Q: What does HSE03 give for gadolinium niobate(001) in P2/c, #13 (film 10.6 angstroms in thickness)?
A: The electron affinity is 3.20 eV.

Q: What does DFT (LDA) give for Ca2AsH(100) in P4/nmm, #129 (film 8.7 angstroms in thickness)?
A: The electron affinity is 2.04 eV.

Task: estimate the DFT (r2SCAN) result for a thin film exposing the (010) face of CsRbTlBi (~9 Å thick, indexed on the ordered crystal's axes, outermost Rb replaced by K).
Answer: electron affinity 2.00 eV

Q: What does DFT (r2SCAN) give for ordered In0.2Ga0.8As(010) in Cm, #8 (film 8.1 angstroms in thickness)?
A: The electron affinity is 3.86 eV.

Task: estimate the HISS+SOC result for YAgS2(001) in C2/m, #12 (film 12.2 angstroms in thickness).
Answer: electron affinity 4.12 eV

Task: estimate the DFT (r2SCAN) result for a two-dimensional (2D) nanosheet of ZrSnS2Se2 in Cm, #8 (2L) (remark: doubtful).
Answer: electron affinity 6.30 eV

Task: estimate the mBEEF result for the (001) surface of SnGe2 in I41/amd (18.0 Å film, hydrogen-capped).
Answer: electron affinity 4.53 eV

Task: estimate the r²SCAN+rVV10 result for Cs2Ge3Te5(010) in C2/m, #12 (film 4.3 angstroms in thickness).
Answer: electron affinity 3.63 eV

Q: What does DFT (LDA) give for a thin film exposing the (001) face of PbF3 (ca. 9 Å thick)?
A: The electron affinity is 6.32 eV.

Task: estimate the GAM result for ordered PbCdS1.5Te0.5(010) in Cm, #8 (film 10.2 angstroms in thickness).
Answer: electron affinity 3.63 eV

Q: What does sX-LDA give for barium polonide(110) in Fm-3m, #225 (film 10.0 angstroms in thickness)?
A: The electron affinity is 2.64 eV.

Task: estimate the hybrid DFT (HSE06) result for zinc selenide(001) in P42/mnm, #136 (film 12.0 angstroms in thickness).
Answer: electron affinity 3.42 eV
In experiments on ZnSe (F-43m), the electron affinity is 4.09 eV (approximate value).

Q: What does TM give for ordered Cd0.8Hg0.2Se0.2Te0.8(010) in Cm, #8 (film 6.8 angstroms in thickness)?
A: The electron affinity is 3.84 eV.

Task: estimate the MS0 result for CuHg2InSe4(010) in Cm, #8 (film 10.5 angstroms in thickness).
Answer: electron affinity 4.45 eV

Q: What does DFT (PBEsol) give for the (11-20) surface of MgZn2O3 in P-3m1 (9.0 Å film)?
A: The electron affinity is 4.24 eV.

Q: What does r²SCAN+rVV10+SOC give for Mg5CdS6(010) in C2/m, #12 (film 11.1 angstroms in thickness)?
A: The electron affinity is 3.19 eV.